Calculated properties

compound  symmetry  system  theory  remark  result
clean alpha-Al2O3 (0001)  -  ordered monolayer of the amine C4H11N (R-NH2 → RNH2*, R = butyl), areal density 2.56 nm⁻², 1-molecule supercell  rev-vdW-DF2  not checked against measurements  SAM formation energy per molecule vs the unfunctionalized surface and gas-phase precursor (negative if exothermic) -2.23 eV; SAM formation energy per area vs the unfunctionalized surface and gas-phase precursor (favorable when negative) -5.7 eV/nm²
a 5-layer stack of MoS2 in AbA CaC AbA BcB CbC stacking  -  sites lettered from the bottom, anions in capitals  r²SCAN+rVV10  -  lattice parameter fixed to that of the isolated monolayer 3.171 angstrom
amorphous SiO2 surface model (OH coverage = 4.1 nm⁻²)  -  band of the antisymmetric Si-O stretch of O bonded to two Si (one mode per cell) at the reacting site after the step O-H* + SiMe3Cl → O-SiMe2Cl* + CH4, 1.5 nm² supercell  r²SCAN+rVV10  not checked against measurements; one small patch, and a learned potential made the glass; the product may have lower forms  out-of-plane IR intensity per cell 220 km/mol
sublimation 1/2 Ti2(C6H15NSi)2(NMe2)4(s) → TiC10H27N3Si(g) (C6H15NSi has SMILES CC[Si]([N-2])(CC)CC)  -  molecular crystal, SG P21/c, 2 f.u./primitive cell  rev-vdW-DF2  this method missed its lab check on differences between like compounds  ZPE correction to the sublimation energy -4.2 kJ/mol
AlN(0001), with NH2 on three in four of the top Al atoms and NH3 on the rest  -  MoCl5 adsorbed, 1.00 nm² cell  rev-vdW-DF2//r²SCAN+rVV10  not checked against measurements; includes a surface proton's move; the polar slab has an unscreened field  adsorption energy of the intact molecule, negative when bound -1.12 eV
TiN(001)/monoclinic HfO2(010)/TiN(001) capacitor with excess oxygen (3.7 atoms/nm²)  -  Ti atom (bonded to 6 N at 1.87 to 2.42 Å and 1 O at 2.10 Å; bonded to the added N; 0.3 Å outside the electrode's outer plane) at interstitial N (1.7 Å into the monoclinic HfO2(010) from the electrode's outer plane) in a stack  PBEsol ΔSCF on r²SCAN geometries  atoms' shifts narrowly missed their lab check; one small model of the interface; includes a wider rearrangement of the stack  Ti 2p3/2 CEBE (zero at EF, scale calibrated to one measured line) 456.16 eV; Ti 2p CLS vs. the average BE in the defect-free electrode interior 0.73 eV; initial-state term of the Ti 2p XPS chemical shift, measured from the mean peak position within the electrode of the model without the defect 0.46 eV; contribution of final-state effects to the titanium 2p XPS shift from the mean peak position inside the electrode of the defect-free system 0.27 eV
O at the asymmetric Σ75 52.2° GB with planes (3 -4 0)/(2 -11 10) in face-centred cubic Cu  -  lowest-energy configuration from the search, coverage 2.09 nm⁻²  PBEsol + Landauer transport  the same calculation in r2SCAN missed its lab check on pure metals' clean boundaries; the solute changed the boundary's structure  RA_doped − RA_clean 0.187 fΩ m²; RA 0.382 fΩ m²; mean reflection coefficient for electrons 30.9 %; area-normalised Landauer conductance, G/A 0.8081 ×10¹⁵ S/m²
β-silicon nitride  #176  Al interstitial (Al(i)), +3 charge state, 1 × 10²⁰ defects per cm³, excluding scattering by free carriers, isotropic average  HSE06 (partly with r²SCAN force constants) + T-matrix and Boltzmann transport  the same calculation in r2SCAN missed its lab check on dopants that give free carriers; the defect's scattering is probably a little low; this method makes the pure crystal's conductivity far too high  lattice thermal conductivity at 300 K with defect scattering from force-constant changes only (defect mass neglected) 128 W m⁻¹ K⁻¹
hexagonal ruthenium (Ru)  #194  titanium on a ruthenium site at an I1-type (0001) stacking fault  RPBE on r²SCAN geometries  not checked against measurements  segregation energy at the site closest to the fault plane (negative = bound) -0.155 eV
non-crystalline In–Ga–Zn oxide with [In]:[Ga]:[Zn] = 1:3:6  -  O atom (bonded to 1 In and 2 Ga; to 1 In, 2 Ga and 1 Zn without the defect; 3.49 Å from the defect) at an O vacancy (charge +2; the missing O was bonded to 1 Ga and 3 Zn; nearest metals Ga at 2.1 Å, Zn at 2.4 Å, Zn at 2.4 Å, Zn at 2.6 Å and Zn at 2.9 Å)  LAK on r²SCAN geometries  such values missed their lab check; a learned potential made the glass; includes a lasting rearrangement of the glass  ¹⁷O quadrupolar coupling constant C_Q 4.77 MHz
gas-phase dissociation Si(nBu)F3 → Si(nBu)F2 + F  -  -  ωB97M-V//ωB97X-D3(BJ)  not checked against measurements  bond strength (BDE, 0 K) 7.07 eV
the gas-phase dissociation SiMe3(NHMe) → SiMe2(NHMe) + CH3  -  -  r²SCAN-D4//ωB97X-D3(BJ)  not checked against measurements  bond strength (BDE, 0 K) 3.54 eV
OH⁻ attack on GeH(SiH3)2–H (molecular model of SiGe) in water with rupture of the Ge–H bond  -  3 extra explicit H2O, [etchant] = 1 M, direct route, no adduct  ωB97M-V/C-PCM//B3LYP-D4  this method missed its lab check; the change with temperature is unreliable; ωB97M-V's barriers for Ge and SiGe are far above those from measured etch rates  log10 of the pseudo-first-order Eyring rate constant per bond in s⁻¹ at 80 °C and 1 mol/L etchant -7.4
the gas-phase dissociative electron attachment e⁻ + CuCl2 → CuCl + Cl⁻  -  -  PBE0-D3(BJ)//ωB97X-D3(BJ)  not checked against measurements; the double hybrid and the other functionals disagree  thermochemical onset at 0 K -0.76 eV
P42/nmc tetragonal ZrO2, B on 6.25% of cation sites, compensating O vacancies on 1.56% of O sites  -  cell and ions relaxed to zero stress, single Zr30B2O63 SQS cell  r²SCAN+rVV10  this method missed its lab check; the tetragonal cell is distorted, and is tetragonal only on average  energy relative to the polar orthorhombic Pca2_1 phase -26.7 meV per formula unit
Cu in place of one Mo atom 1.1 Å below the Si-terminated tetragonal MoSi2(112) surface  -  -  rev-vdW-DF2  metastable, as a structure with a displaced host atom lies lower  Cu height above the topmost atoms of the clean surface -1.34 angstrom; off-center displacement of Cu 0.20 angstrom; nearest-neighbor Cu–Si distance 2.45 angstrom; Cu Bader charge -0.14 e; Δr_max (host atoms) 0.31 angstrom
clean (110) surface of tungsten  -  C atom (bonded to H and 2 C, and to 2 W of the surface; C-C 1.49 to 1.50 Å, C-surface W 2.23 to 2.48 Å; one of 2 alike) of intact adsorbed RuCp2, 0.88 nm⁻² coverage  r²SCAN+rVV10  partly dissociated, with a bond stretched by over 18%  C–H bond length 1.12 angstrom; vertical position with respect to the top non-H surface atom prior to adsorption 2.0 angstrom
InGaZnO4 (R3m) with Nb on 11.1% of the Zn sites (1.4×10²¹ cm⁻³)  -  crystal with Ga and Zn in separate layers, periodic array of neutral dopants, at the undoped r2SCAN lattice, no spin-orbit coupling  r2SCAN meta-GGA  not checked against measurements  mean energy of the second-lowest majority-spin Nb d level in the conduction band (above the valence band edge) 5.18 eV; bottom of the second-lowest majority-spin Nb d level in the conduction band (above the valence band edge) 5.02 eV; top of the second-lowest majority-spin Nb d level in the conduction band (above the valence band edge) 5.33 eV; filling of the second-lowest majority-spin Nb d level in the conduction band 0.0 %; share on Nb of the second-lowest majority-spin Nb d level in the conduction band 47 %
pair of neutral P and Mn atoms in vacuum  -  lowest electronic state found, positive when Mn carries the partial positive charge  scalar-relativistic r²SCAN  -  dipole moment at a separation of 1.1 Å -1.44 D; dipole moment at a separation of 1.2 Å -0.37 D; dipole moment at a separation of 1.3 Å 0.78 D; dipole moment at a separation of 1.4 Å 0.57 D; dipole moment at a separation of 1.5 Å 1.84 D; dipole moment at a separation of 1.6 Å 2.32 D
gas-phase dissociation IrCp(CO)(NH3) → IrCp(CO) + NH3  -  -  B2GP-PLYP-D3(BJ)//ωB97X-D3(BJ)  not checked against measurements; a ground state's spin is unsure  bond strength (BDE, 0 K) 1.73 eV
non-crystalline In–Ga–Zn oxide with [In]:[Ga]:[Zn] = 10:1:1  -  In atom (with a share of the trapped electrons; neighbours O at 2.05, 2.10, 2.16 and 2.28 Å; nearest metal In at 2.77 Å; 5.5 Å from the defect) at interstitial H (charge -1; as a hydroxyl; nearest metals In at 2.5 Å, In at 2.6 Å, In at 2.8 Å, In at 2.8 Å and Zn at 3.4 Å)  r2SCAN meta-GGA  a learned potential made the glass; it may ionize in a larger cell; metals trap two of the electrons, and in HSE06 such forms are almost never as stable as charge +1  Δns in the atomic sphere relative to the same atom without the defect 0.08
Si(100)-(2×1), with one H on each dimer atom  -  reaction Si-H* + Ru(cymene)(chd) → Si-Ru(chd)(cymene·H)* (Ru(cymene)(chd) = (1,3-cyclohexadiene)(p-cymene)ruthenium), 1.18 nm² cell, gas at 10 Pa  transition-state theory on rev-vdW-DF2//r²SCAN+rVV10  this method missed its lab check on sticking probabilities; a higher saddle may lie on the way; a lower path may exist; crowded by its periodic images; with estimated vibrations  log10 of the forward rate constant from the adsorbed state (s⁻¹) at 250 °C 3.6
cubic gallium arsenide (GaAs)  #216  compression ∥ [110], all other σij = 0  r2SCAN meta-GGA  not checked against measurements; in r2SCAN an instability sets in before the peak  compressive σ_ideal (Cauchy stress, first peak) 26.5 GPa; engineering compressive strain at the ideal compressive strength 16.6 %; σ_ideal/E 0.219
DB_Si (Si2O back-bond configuration) with added F near the HfO2/Si(001) interface  -  distance from interface 1 0.5 Å, within Si, upper (001) face adjoining HfO2  HISS  one site in one model; shallow levels aren't counted; a lower structure may be missing  stable charge state throughout the Si band gap 0.00 e
gaseous pentakis(dimethylamido)tantalum (Ta(NMe2)5)  -  N atom (bonded to 2 C and Ta; N-C 1.44 to 1.45 Å, N-Ta 2.03 Å; one of 4 alike), isolated molecular species  r²SCAN ΔSCF on r²SCAN+rVV10 geometries  its lab check passed, but lacked some of these elements  N 1s binding energy (referenced to the vacuum level, calibrated to one measured line) 402.74 eV; N 1s chemical shift referenced to the nitrogen atom bonded to 3 H in the free NH3 molecule -2.78 eV; N 1s binding-energy shift excluding final-state relaxation, relative to N coordinated to 3 H in gaseous NH3 -0.35 eV; screening term in ΔEB(N 1s) relative to N bound to 3 H in NH3(g) -2.43 eV
Si-Si cleavage reaction between F⁻(aq) and the SiH2(OH)-SiH3 cluster model of silicon  -  associative attack at 1 molar etchant, with 3 more water molecules included explicitly  LC-ωPBE-D3(BJ)/SMD//B3LYP-D4  this method missed its lab check  Gibbs free energy of the reactant complex relative to the separated reactants at 25 °C 24.5 kJ/mol; Gibbs free energy change at 25 °C from the separated reactants to transition state 1 (Si-F bond-forming step) 55.0 kJ/mol; free energy of intermediate 1 (adduct) at 25 °C with respect to the separated reactants 37.2 kJ/mol; ΔG‡ of TS2 (Si–Si scission, 25 °C) measured from the separated reactants 70.6 kJ/mol; Gibbs free energy of the second intermediate (bond cleaved, new group on the central atom) relative to the separated reactants at 25 °C 67.6 kJ/mol; Gibbs free energy change from the separated reactants to the product complex at 25 °C -52.3 kJ/mol
hydroxylated (-111) face of monoclinic-phase ZrO2 with bridge-bonded OH at an areal density of 4.5 nm⁻²  -  band of the bend of OH bonded to two Zr (the lower in wavenumber of 2 such; 3 modes per cell), 1.3 nm² supercell  r²SCAN+rVV10  such values missed their lab check in r2SCAN+rVV10  harmonic wavenumber of the lowest mode in the band 709 cm-1; ω_harm (highest mode of the band) 713 cm-1
[Ga(C6H4O2)(H2O)4]⁺(aq) + C6H4O2²⁻(aq) ⇌ [Ga(C6H4O2)2(H2O)]⁻(aq) + 3 H2O  -  ligand, in any protonation state: catecholate  r²SCAN-D4/SMD//B3LYP-D4 with no outer waters  the same calculation in ωB97M-V/SMD missed its lab check; the method's mean absolute error on like measurements is 8.8 log units  common logarithm of the equilibrium binding constant at 25 °C 33.4
ZrCo3B2  P6/mmm  r2SCAN structure  r²SCAN with spin–orbit coupling + Boltzmann transport with a constant mean free path  the same calculation in r2SCAN missed its lab check; the lattice has imaginary phonons at 295 K in one or more functionals; the mean Hall coefficient's sign depends on the scattering that is assumed; so anisotropic that a polycrystal's value can lie far from the mean  ordinary RH (B ∥ a, B → 0, 295 K) 0.255 ×10⁻¹⁰ m³/C; weak-field ordinary Hall constant at 295 K for a c-axis field (positive if hole-like) -0.641 ×10⁻¹⁰ m³/C; ordinary ⟨RH⟩ (295 K, B → 0, orientation average) -0.044 ×10⁻¹⁰ m³/C
InGaZnO4  P2/m  Li on Zn's site next to a vacancy of O, Ga and Zn ordered in rows, charge 0, spin 1/2, on the O site with 3 In and 1 Zn at a mean 2.12 Å, about Cs symmetry, nucleus: In with 6 O at 2.14 to 2.21 Å, 5.79 Å from the atom with the most spin  HSE06 hybrid DFT  this charge is never the stable one; the isotropic part lacks core polarization  principal ¹¹⁵In hyperfine coupling constant of smallest magnitude 51.4 MHz; A(¹¹⁵In) principal value (second largest in magnitude) 52.0 MHz; A(¹¹⁵In) principal value (largest in magnitude) 53.1 MHz
three-pulse thermal ALD process for Mo3Si with MoO2Br2 first, Si2Cl6 second and H2 third on Si-terminated Mo3Si(110)  -  doses: 10 Pa for 2 s then 100 Pa for 10 s then 100 Pa for 10 s, with 5 s purges  a mean-field microkinetic model on RPBE//rev-vdW-DF2 (worse than guessing on published processes)  this model missed its lab check; saturation is unsure, as dense layers rebuild the surface; self-limited growth, off the film's composition, with solid SiO2 favoured; not yet steady  net areal density of Mo atoms added per cycle at 400 °C 0.29 atoms/nm²; net areal density of Si atoms added per cycle at 400 °C -0.0062 atoms/nm²
fluorinated β-Ga2O3(010), with 2.9 terminal F and 8.7 bridging F per nm²  -  surface Ga atom (bonded to 3 O and F; 3.0 Å below the surface's top heavy atom; one of 4 alike)  HSE06 ΔSCF on r²SCAN+rVV10 geometries  its lab check passed, but had no case like this; the surface is metastable, as it has a lower form  Ga 2p3/2 chemical shift referenced to the substrate's own Ga 2p3/2 line 0.33 eV